First-principles data

When polar orthorhombic (Pca21) ZrO2 with Ge on 6.25% of the cation sites ((001) film at -3% biaxial strain, one quasi-random Zr30Ge2O64 cell) is calculated with LDA (remark: not checked against measurements), the ⟨ε^S⟩, static relative permittivity is 23.8, the clamped out-of-plane dielectric constant of the film (static) is 28.5, the direction-averaged optical permittivity is 5.47, the static dielectric constant along the long a axis at fixed strain is 18.9, the static dielectric constant along b at fixed strain is 23.9 and the static relative permittivity εr along the polar c-axis at constant strain is 28.5.
We ran r2SCAN+rVV10 on Y-doped monoclinic HfO2 (P21/c) with Y on 6.25% of cation sites and charge-compensating vacancies on 1.56% of O sites (stress-free, one quasi-random Hf30Y2O63 cell) and found that its ⟨ε^S⟩, static relative permittivity is 17.1, its smallest principal component of the clamped static dielectric tensor is 14.3, its median principal value of the static relative permittivity tensor, constant strain is 17.9 and its highest principal static k value at fixed strain is 19.2.
When polar orthorhombic (Pca21) ZrO2 with Gd on 12.5% of the cation sites and compensating vacancies on 3.12% of the O sites ((111) film at +2% biaxial strain, one quasi-random Zr28Gd4O62 cell) is calculated with GGA-PBEsol (remark: not checked against measurements; the polar phase is strongly distorted; a more distorted form of the stress-free polar phase is lower; linear only in small fields), the ⟨ε^S⟩, static relative permittivity is 34.6, the clamped out-of-plane dielectric constant of the film (static) is 31.7, the static dielectric constant along the long a axis at fixed strain is 23.8, the static dielectric constant along b at fixed strain is 32.7 and the static relative permittivity εr along the polar c-axis at constant strain is 47.3.
When germanium-doped tetragonal-phase Hf0.5Zr0.5O2 (P42/nmc), doping level 6.25% of cation sites (clamped to the polar phase's (001) plane at -2% biaxial strain, in its own lowest orientation, one quasi-random Hf15Zr15Ge2O64 cell) is calculated with r²SCAN (remark: the same calculation in r2SCAN+rVV10 missed its lab check), the ⟨ε^S⟩, static relative permittivity is 48.1, the zero-frequency out-of-plane permittivity, strain-clamped, with in-plane fourfold axis is 66.9, the smallest principal component of the clamped static dielectric tensor is 18.4, the median principal value of the static relative permittivity tensor, constant strain is 58.3 and the highest principal static k value at fixed strain is 67.4.
We ran r2SCAN+rVV10 on monoclinic (P21/c) Hf0.5Zr0.5O2 with Si on 6.25% of the cation sites (clamped to the polar phase's (111) plane at +2% biaxial strain, in its own lowest orientation, one quasi-random Hf15Zr15Si2O64 cell) (remark: not checked against measurements) and found that its ⟨ε^S⟩, static relative permittivity is 19.3, its static εzz at fixed strain, z along the film normal, the long axis at about 55° and the twofold axis at about 55° to z, and z within the obtuse angle is 19.8, its direction-averaged optical permittivity is 4.77, its smallest principal component of the clamped static dielectric tensor is 16.0, its median principal value of the static relative permittivity tensor, constant strain is 20.4 and its highest principal static k value at fixed strain is 21.4.
We ran r²SCAN on (Y, Mo)-codoped t-ZrO2 (P42/nmc) with dopants on 12.5% and 6.25% of cation sites, respectively (stress-free, one quasi-random Zr26Y4Mo2O64 cell) (remark: the same calculation in r2SCAN+rVV10 missed its lab check; the tetragonal cell is distorted, and is tetragonal only on average) and found that its ⟨ε^S⟩, static relative permittivity is 37.1, its smallest principal component of the clamped static dielectric tensor is 23.4, its median principal value of the static relative permittivity tensor, constant strain is 40.0 and its highest principal static k value at fixed strain is 47.8.
We ran LDA on Sn-doped rutile TiO2 (4 Sn replacing Ti in 8 formula units) (one quasi-random cell, stress-free, space group Cm, the ideal rutile cell's axes a ≤ b, single domain at 0 K and fixed strain) (remark: the same calculation in r2SCAN+rVV10 missed its lab check; the cell is polar, so this may be a frozen ferroelectric's response; undoped rutile TiO2 comes out much too soft) and found that its average total (electronic + ionic) dielectric constant is 43.3, its a-axis static dielectric constant is 44.0, its static permittivity εb is 44.0 and its static k value in the c direction is 41.8.
We ran GGA-PBEsol on tetragonal (P42/nmc) Hf0.5Zr0.5O2 with Ce on 12.5% of the cation sites (clamped to the polar phase's (111) plane at -2% biaxial strain, in its own lowest orientation, one quasi-random Hf14Zr14Ce4O64 cell) (remark: the same calculation in r2SCAN+rVV10 missed its lab check; the tetragonal cell is distorted, and is tetragonal only on average) and found that its ⟨ε^S⟩, static relative permittivity is 38.0, its static permittivity normal to the film at fixed strain, with its fourfold axis at about 55° to the film's normal is 42.5, its smallest principal component of the clamped static dielectric tensor is 21.1, its median principal value of the static relative permittivity tensor, constant strain is 39.2 and its highest principal static k value at fixed strain is 53.6.